Ir4ZnB3 (space group Amm2, No. 38), (001) surface plane / learned potential, on a structure that it relaxed and DFT didn't / MLIP adsorption energy of C (MLIP-relaxed structure, no DFT relaxation) 4.06 eV / E_ads of CH3 (MLIP energy and geometry, no DFT relaxation) 0.75 eV / MLIP adsorption energy of C relative to that of CH3 (MLIP-relaxed structure, no DFT relaxation) 3.32 eV
ReAlSi (space group P4/nmm, No. 129), (001) surface plane / learned potential, on a structure that it relaxed and DFT didn't / MLIP adsorption energy of C (MLIP-relaxed structure, no DFT relaxation) 1.69 eV / MLIP adsorption energy of O (MLIP-relaxed structure, no DFT relaxation) -1.60 eV / E_ads(C) − E_ads(O) from an MLIP (MLIP-relaxed structure, no DFT relaxation) 3.29 eV
LaPt6B2 (space group P6/mmm, No. 191), (10-10) surface plane / learned potential, on a structure that it relaxed and DFT didn't / MLIP adsorption energy of C (MLIP-relaxed structure, no DFT relaxation) 2.41 eV / E_ads of CH3 (MLIP energy and geometry, no DFT relaxation) -0.16 eV / MLIP adsorption energy of C relative to that of CH3 (MLIP-relaxed structure, no DFT relaxation) 2.57 eV
YFe2B2 (space group I4/mmm, No. 139), (001) surface plane / learned potential, on a structure that it relaxed and DFT didn't / MLIP adsorption energy of C (MLIP-relaxed structure, no DFT relaxation) 2.12 eV / MLIP adsorption energy of O (MLIP-relaxed structure, no DFT relaxation) -2.51 eV / E_ads(C) − E_ads(O) from an MLIP (MLIP-relaxed structure, no DFT relaxation) 4.63 eV
PdPtSn2 (space group P-3m1, No. 164), (11-20) surface plane / learned potential, on a structure that it relaxed and DFT didn't / MLIP adsorption energy of C (MLIP-relaxed structure, no DFT relaxation) 4.05 eV / E_ads of CH3 (MLIP energy and geometry, no DFT relaxation) 0.53 eV / MLIP adsorption energy of C relative to that of CH3 (MLIP-relaxed structure, no DFT relaxation) 3.52 eV
SmNi2P2 (space group I4/mmm, No. 139), (103) surface plane / learned potential, on a structure that it relaxed and DFT didn't / MLIP adsorption energy of C (MLIP-relaxed structure, no DFT relaxation) 3.47 eV / E_ads of CH3 (MLIP energy and geometry, no DFT relaxation) 0.75 eV / MLIP adsorption energy of C relative to that of CH3 (MLIP-relaxed structure, no DFT relaxation) 2.73 eV